With r2SCAN molecular dynamics, we obtain for one impact of a neutral 25 eV Kr atom on fluorinated monoclinic HfO$_{2}$($\bar{1}$11) at a coverage of 18.3 F nm⁻² (straight down the normal, aimed 1.14 Å off the F atom sitting 1.0 Å above the top and 1.30 Å off the Hf atom sitting 0.5 Å below the top, slab at 0 K) (remark: one trajectory, not a mean) a maximum depth d$_{max}$ of Kr below the topmost host atom (negative above it) of -0.52 Å, a minimum projectile–F separation during the impact of 1.93 Å, a minimum projectile–Hf separation during the impact of 2.05 Å and a minimum projectile–O separation during the impact of 2.23 Å.